1. Hg2TeCl2 in P21/m: HSE06 calculated band gap E$_g$ 2.7 eV
2. InVO$_3$ in Pmmn: HSE06 calculated band gap E$_g$ 2.5 eV
3. Cr(NH$_2$)$_2$ in C2/c: r2SCAN+rVV10 calculated band gap E$_g$ 2.3 eV
4. RbNaP$_2$O$_6$ in P1: HSE06 calculated band gap E$_g$ 7.2 eV
5. BiIrSe$_2$S in Pnma: HSE06 calculated band gap E$_g$ 0.7 eV
6. Pd4SbTe7 in P3m1: r2SCAN calculated band gap E$_g$ 0.0 eV
7. NaCl3 in Pc: r2SCAN calculated band gap E$_g$ 2.9 eV
8. Na$_2$ZrBr$_6$ in P2$_1$/c: HSE06 calculated band gap E$_g$ 3.9 eV
9. RbBaAlF$_6$ in P3m1: HSE06 calculated band gap E$_g$ 9.8 eV
10. tellurantimony (Sb$_2$Te$_3$): PBE calculated band gap E$_g$ 0.3 eV; vs experimental value: band gap 0.3 eV (tetradymite, 298 K)
11. NaOCN in Cm: DD-r2SCANH calculated band gap E$_g$ 8.8 eV
12. Ba$_2$SrPb$_2$O$_7$ in Cm: DD-r2SCANH with spin-orbit coupling calculated band gap E$_g$ 2.0 eV
13. rock-salt EuS in Fm-3m: r2SCAN calculated band gap E$_g$ 0.0 eV; vs experimental value: optical gap 1.65 eV (rock salt, 4f-5d transition)
14. Rb$_2$Hg$_3$S$_4$ in Ibam: HSE06 calculated band gap E$_g$ 2.7 eV
15. Y$_3$Ni$_7$Be$_2$ in R-3m: PBEsol calculated band gap E$_g$ 0.0 eV
16. Ba$_3$CaSe$_4$ in P-3m1: PBE calculated band gap E$_g$ 1.6 eV
17. Ba$_2$CaAl$_3$Si$_3$ in R32: r2SCAN calculated band gap E$_g$ 0.0 eV
18. MgCo$_2$S$_4$ in Fd-3m: r2SCAN calculated band gap E$_g$ 1.1 eV
19. Li2ZnO2 in Fdd2: HSE06 calculated band gap E$_g$ 4.2 eV
20. K$_2$AgAuO$_4$ in Amm2: r2SCAN calculated band gap E$_g$ 1.0 eV
21. PbHg$_3$Te$_4$ in I-42m: HSE06 calculated band gap E$_g$ 0.8 eV
22. MgZnTi$_2$O$_6$ in R3: an optimally tuned hybrid with spin-orbit coupling calculated band gap E$_g$ 5.5 eV
23. 1T-SiTe2 in P-3m1: r2SCAN+D4 calculated band gap E$_g$ 0.0 eV
24. RbYbPt$_8$ in P6/mmm: r2SCAN calculated band gap E$_g$ 0.0 eV
25. S$_5$O$_4$ in I-4: HSE06 calculated band gap E$_g$ 1.9 eV
26. Rb$_2$KCrO$_4$ in P2$_1$: r2SCAN+U calculated band gap E$_g$ 0.7 eV
27. EuRe$_2$Ru$_2$B$_4$ in P-4: PBE calculated band gap E$_g$ 0.0 eV
28. VOIBr$_6$ in P-1: r2SCAN+D4 calculated band gap E$_g$ 1.2 eV
29. Ba$_2$YFe$_3$O$_8$ in P4/mmm: r2SCAN calculated band gap E$_g$ 0.7 eV
30. NaSbSe2 in C2/c: HSEsol calculated band gap E$_g$ 0.9 eV; vs experimental value: NaSbSe2 (Fm-3m): band gap 1.3 eV (298 K, approximate)
31. Ra2TiPoO6 in Imm2: r2SCANh calculated band gap E$_g$ 3.9 eV
32. ZrNi$_5$ in P6/mmm: PBE calculated band gap E$_g$ 0.0 eV; vs experimental value: ZrNi5 (AuBe5 type, F-43m): band gap 0 eV (a metal, no gap)